First-principles data

[r2SCAN] YFe3NiB (P6/mmm): net magnetic moment μ = 0.00 μ_B/atom
[r²SCAN linear response, Monte Carlo] ZnCoMnTe₃ (#44), transition: Néel: antiferromagnetic ordering temperature T_N from linear-response exchange parameters = 114 K